crystal & space group & case & method & remark & result \\
\hline
zinc-blende Si$_{0.5}$Ge$_{0.5}$ & F$\bar{4}$3m & Ni substitutional on Si, an ordered alloy, charge +1, spin 1/2, about C3v symmetry & HSE06 hybrid DFT & sensitive to the k-mesh & total spin population on the Ge atoms 0.21 electrons; total spin population on the Ni atoms 0.69 electrons; total spin population on the Si atoms 0.10 electrons \\
argutite (GeO$_2$) & - & Ir substitutional on Ge, charge +1, spin 1, about D2h symmetry & HSE06 hybrid DFT & - & total spin population on the Ge atoms 0.00 electrons; total spin population on the Ir atoms 1.16 electrons; total spin population on the O atoms 0.84 electrons \\
cubic O$_3$Y$_2$ & Ia$\bar{3}$ & Ge substitutional on Y next to the O self-interstitial, charge +2, spin 1/2, on the Y site with 6 O at a mean 2.28 Å, about C1 symmetry & r2SCAN on HSE06 geometries & - & total spin population on the Ge atoms 0.00 electrons; total spin population on the O atoms 1.03 electrons; total spin population on the Y atoms -0.02 electrons \\